Simulation summary

* (111)-oriented polar orthorhombic Hf0.5Zr0.5O2 (space group Pca2_1) between short-circuited (0001)-oriented ruthenium electrodes, 6 cation planes thick, ordered alloy, hcp Ru strained to fit the film, abrupt single-domain model, polarization counted from cubic fluorite, with Zr in place of all the outermost cations at its top interface, at the top electrode: PBEsol on r2SCAN+rVV10 geometries (remark: the same calculation in r2SCAN+rVV10 missed its lab check; includes any change in the interface's bonding) change in electron barrier height on polarisation reversal (pointing away from the electrode minus towards it) -0.25 eV
* short-circuited capacitor of tetragonal P4mm PbTiO3(001) with Ru-terminated RuAl(001) electrodes, 16 cation planes thick, ending in TiO2 below and PbO above, CsCl-type RuAl strained to fit the film, abrupt single-domain model, at the bottom electrode: TASK on r2SCAN+rVV10 geometries (remark: the same calculation in r2SCAN+rVV10 missed its lab check; the electrode is strained by up to 8.0%; carriers spilled into the film in r2SCAN+rVV10, so barriers and fields reflect a pinned band edge, not the interface; includes any change in the interface's bonding) change in electron barrier height on polarisation reversal (pointing away from the electrode minus towards it) 1.20 eV
* a shorted capacitor of polar (Pca21) Hf0.5Zr0.5O2 (001) between Ti-ended TiN(111) electrodes, 8 cation planes thick, ordered alloy, rock-salt TiN strained to fit the film, abrupt single-domain model, polarization counted from cubic fluorite, with 1/2 F added for each outermost cation at its top interface, at the bottom electrode: RPBE on r2SCAN+rVV10 geometries (remark: the same calculation in r2SCAN+rVV10 missed its lab check; sensitive to spin; includes any change in the interface's bonding) change in electron barrier height on polarisation reversal (pointing away from the electrode minus towards it) 0.48 eV
* (001)-oriented polar orthorhombic Hf0.5Zr0.5O2 (space group Pca2_1) between short-circuited (110)-oriented molybdenum electrodes, 8 cation planes thick, ordered alloy, bcc Mo strained to fit the film, single domain, polarization counted from cubic fluorite, with In in place of all the outermost cations and 1/2 O removed for each outermost cation at its top interface, at the top electrode: r2SCAN+rVV10 (remark: this method missed its lab check; an interface reacted; includes any change in the interface's bonding) change in electron barrier height on polarisation reversal (pointing away from the electrode minus towards it) 1.05 eV, effective screening length of the electrodes 0.109 Å
* wurtzite Al0.75Y0.25N(0001) sandwiched between short-circuited B-terminated ZrB2(0001) electrodes, abrupt-interface single-domain slab with 8 cation planes, minority cations forming ordered zigzag chains, film lattice imposed in plane on AlB2-type ZrB2: TASK on r2SCAN+rVV10 geometries (remark: the same calculation in r2SCAN+rVV10 missed its lab check; the electrode is strained by up to 5.6%; includes any change in the interface's bonding) change in electron barrier height on polarisation reversal (pointing away from the electrode minus towards it) -1.16 eV
* polar Pca2_1 Hf0.5Zr0.5O2(001) slab between the B faces of two ZrB2(0001) electrodes shorted together, single-domain ordered-alloy film of 8 cation layers, abrupt interfaces, AlB2-type ZrB2 coherently strained to the film, cubic fluorite as the polarization reference: PBEsol with a finer k-mesh on r2SCAN+rVV10 geometries (remark: the same calculation in r2SCAN+rVV10 missed its lab check; includes any change in the interface's bonding) change in electron barrier height on polarisation reversal (pointing away from the electrode minus towards it) -0.77 eV
* shorted capacitor of polar (Pca21) Hf0.5Zr0.5O2 (001) on Ti-ended TiN(111) and under Ir(111), 8 cation planes thick, ordered alloy, rock-salt TiN and fcc Ir strained to fit the film, abrupt single-domain model, polarization counted from cubic fluorite, at the bottom electrode: r2SCAN+rVV10 (remark: this method missed its lab check; the top electrode is strained by up to 6.9%; includes any change in the interface's bonding) change in electron barrier height on polarisation reversal (pointing away from the electrode minus towards it) 0.68 eV, effective screening length of the electrodes 0.057 Å
* polar Pca2_1 Hf0.5Zr0.5O2(001) slab between the N faces of two NbN(111) electrodes shorted together, d = 8 cation planes, ordered cation sublattice, B1-phase NbN strained to be commensurate with the film, one domain, abrupt junctions, P referred to the cubic fluorite parent phase: LDA on r2SCAN+rVV10 geometries (remark: the same calculation in r2SCAN+rVV10 missed its lab check; an electrode reconstructed; includes any change in the interface's bonding) change in electron barrier height on polarisation reversal (pointing away from the electrode minus towards it) -1.63 eV